{"compound": "Zr3Ta3Sn4", "space_group": "Amm2", "system": "on the lattice of Zr3Ta3Pb4", "method": "rev-vdW-DF2", "mean density of states in a window of roughly ±0.2 eV centred on E_F [states/eV per atom]": 0.509}
{"compound": "titanium platinum silicide Ti3PtSi4", "space_group": "Pm", "system": "(001)-plane biaxial strain: +1.6%, cell clamped out of plane", "method": "LDA", "mean density of states in a window of roughly ±0.2 eV centred on E_F [states/eV per atom]": 0.665}
{"compound": "titanium tungsten niobium carbide TiW2NbC4", "space_group": "Pmm2", "method": "PBEsol", "mean density of states in a window of roughly ±0.2 eV centred on E_F [states/eV per atom]": 0.677}
{"compound": "In2PSb", "space_group": "R3m", "method": "PBE", "mean density of states in a window of roughly ±0.2 eV centred on E_F [states/eV per atom]": 0.049}
{"compound": "Fe2PtNi5", "space_group": "Pmmm", "system": "-1.2% biaxial strain in the (100) plane", "method": "PBEsol", "mean density of states in a window of roughly ±0.2 eV centred on E_F [states/eV per atom]": 0.810, "spin polarisation of the electronic states near the Fermi level [%]": -58.53, "max. atomic spin moment m_s [Bohr magnetons]": 2.887, "strain energy [meV atom⁻¹]": 3.329, "mean in-plane stress σ_∥ (positive = tensile) [GPa]": -3.839}
{"compound": "tungsten tin selenide WSnSe4", "space_group": "P3m1", "method": "rev-vdW-DF2", "mean density of states in a window of roughly ±0.2 eV centred on E_F [states/eV per atom]": 0.274}
{"compound": "S2Se2TaTi", "space_group": "C2/m", "method": "PBE+D3(BJ)", "mean density of states in a window of roughly ±0.2 eV centred on E_F [states/eV per atom]": 0.416}
{"compound": "delta-NW", "space_group": "P-6m2", "method": "PW91", "mean density of states in a window of roughly ±0.2 eV centred on E_F [states/eV per atom]": 0.521, "Fermi velocity averaged over the Fermi surface [10⁵ m/s]": 6.962}
{"compound": "MnNiP", "space_group": "P-62m", "method": "LDA", "remark": "doubtful", "mean density of states in a window of roughly ±0.2 eV centred on E_F [states/eV per atom]": 0.695}
{"compound": "cobalt copper gallium antimonide CoCuGaSb", "space_group": "Pmc2_1", "system": "(001) biaxial strain, ε = -2%", "method": "PW91", "mean density of states in a window of roughly ±0.2 eV centred on E_F [states/eV per atom]": 0.335}
{"compound": "C2N3Zr5", "space_group": "R-3m", "system": "(0001) biaxial strain, ε = +2.4%", "method": "r²SCAN+rVV10", "mean density of states in a window of roughly ±0.2 eV centred on E_F [states/eV per atom]": 0.235}
{"compound": "lanthanum bismuth iron oxide LaBiFe2O6", "space_group": "R32", "system": "nonmagnetic calculation", "method": "PBEsol", "mean density of states in a window of roughly ±0.2 eV centred on E_F [states/eV per atom]": 1.205, "energy relative to the ferromagnetically initialized state [meV per Fe atom]": 379.2}
{"compound": "Ru-Co-Al compound Ru3Co2Al5", "space_group": "P2/m", "method": "PBE", "mean density of states in a window of roughly ±0.2 eV centred on E_F [states/eV per atom]": 0.642}
{"compound": "CuIn2GeO6", "space_group": "P-6m2", "method": "r2SCAN", "remark": "doubtful", "mean density of states in a window of roughly ±0.2 eV centred on E_F [states/eV per atom]": 0.098, "spin polarisation of the electronic states near the Fermi level [%]": -38.24}
{"compound": "Nb-Mo-Co-Ag compound Nb3Mo3CoAg", "space_group": "R3", "system": "(0001) biaxial strain, ε = +1.5%", "method": "PBE", "mean density of states in a window of roughly ±0.2 eV centred on E_F [states/eV per atom]": 1.154, "spin polarisation of the electronic states near the Fermi level [%]": 9.98, "max. atomic spin moment m_s [Bohr magnetons]": 0.990, "strain energy [meV atom⁻¹]": 4.950, "mean in-plane stress σ_∥ (positive = tensile) [GPa]": 3.378}
{"compound": "A15 V3Ge", "space_group": "Pm-3n", "system": "+3% uniaxial strain along [111], other dimensions held", "method": "TPSS", "mean density of states in a window of roughly ±0.2 eV centred on E_F [states/eV per atom]": 1.479}
{"compound": "B2 HfOs", "method": "PBEsol", "mean density of states in a window of roughly ±0.2 eV centred on E_F [states/eV per atom]": 0.178, "orientationally averaged unscreened plasma frequency [eV]": 4.529, "directionally averaged resistivity–mean free path product [10⁻¹⁶ Ω m²]": 22.30}
{"compound": "Ag-Ni-Sn compound Ag2NiSn", "space_group": "Pmmn", "system": "pressure: 20 GPa", "method": "WC", "mean density of states in a window of roughly ±0.2 eV centred on E_F [states/eV per atom]": 0.359}
{"compound": "sodium copper fluoride NaCuF2", "space_group": "P4/mmm", "method": "r²SCAN+D3(BJ)", "remark": "doubtful", "mean density of states in a window of roughly ±0.2 eV centred on E_F [states/eV per atom]": 0.151}
{"compound": "fluorite-type In2Pt", "method": "r2SCAN", "mean density of states in a window of roughly ±0.2 eV centred on E_F [states/eV per atom]": 0.366, "Fermi velocity averaged over the Fermi surface [10⁵ m/s]": 11.84, "Hill-averaged shear modulus G_H [GPa]": 31.09, "Young's modulus (Voigt–Reuss–Hill average) [GPa]": 85.07, "elastic stiffness coefficient c11 [GPa]": 145.5, "elastic stiffness coefficient c12 [GPa]": 88.43}
{"compound": "Co2PtSi6", "space_group": "Immm", "system": "on the lattice of Co2NiSi6", "method": "PBE", "mean density of states in a window of roughly ±0.2 eV centred on E_F [states/eV per atom]": 0.241}
{"compound": "C2SiW", "space_group": "P6_3mc", "method": "LDA", "mean density of states in a window of roughly ±0.2 eV centred on E_F [states/eV per atom]": 0.478}
{"compound": "gadolinium copper oxide Gd2CuO4", "space_group": "I4/mmm", "system": "(001) biaxial strain, ε = -3%", "method": "PBE", "remark": "doubtful", "mean density of states in a window of roughly ±0.2 eV centred on E_F [states/eV per atom]": 0.096, "spin polarisation of the electronic states near the Fermi level [%]": 5.45}
{"compound": "Mo2S4SeSnTe", "system": "two-dimensional structure", "method": "PBEsol", "mean density of states in a window of roughly ±0.2 eV centred on E_F [states/eV per atom]": 0.240}
{"compound": "Au2AgCu", "space_group": "Fm-3m", "method": "PBEsol", "mean density of states in a window of roughly ±0.2 eV centred on E_F [states/eV per atom]": 0.279, "Fermi velocity averaged over the Fermi surface [10⁵ m/s]": 12.44}
{"compound": "Ti2V2Si3Pd", "space_group": "Pmmm", "method": "r²SCAN+rVV10", "mean density of states in a window of roughly ±0.2 eV centred on E_F [states/eV per atom]": 0.656}
{"compound": "tungsten sulfide WS2", "space_group": "P-3m1", "system": "pressure: 3 GPa", "method": "PBEsol", "mean density of states in a window of roughly ±0.2 eV centred on E_F [states/eV per atom]": 0.374, "Fermi velocity averaged over the Fermi surface [10⁵ m/s]": 4.575}
{"compound": "AsIZn2", "space_group": "P3m1", "method": "PW91", "mean density of states in a window of roughly ±0.2 eV centred on E_F [states/eV per atom]": 0.139}
{"compound": "iron oxide Fe2O3", "space_group": "R-3c", "method": "WC", "mean density of states in a window of roughly ±0.2 eV centred on E_F [states/eV per atom]": 0.763, "spin polarisation of the electronic states near the Fermi level [%]": -99.69, "max. atomic spin moment m_s [Bohr magnetons]": 0.908, "expt.": "Fe2O3 (hematite, R-3c): ordered moment = 4.9 μB (for Fe, bulk)"}
{"compound": "CsCl-type MgY", "method": "PBEsol", "mean density of states in a window of roughly ±0.2 eV centred on E_F [states/eV per atom]": 1.238, "Fermi velocity averaged over the Fermi surface [10⁵ m/s]": 2.926}
{"compound": "Nb2Te", "space_group": "P-3m1", "method": "LDA", "mean density of states in a window of roughly ±0.2 eV centred on E_F [states/eV per atom]": 0.990}
{"compound": "Cd4S3Se", "space_group": "C2/m", "system": "(001) biaxial strain, ε = -0.5%", "method": "PBE", "mean density of states in a window of roughly ±0.2 eV centred on E_F [states/eV per atom]": 0.060, "strain energy [meV atom⁻¹]": 0.554, "mean in-plane stress σ_∥ (positive = tensile) [GPa]": -0.607}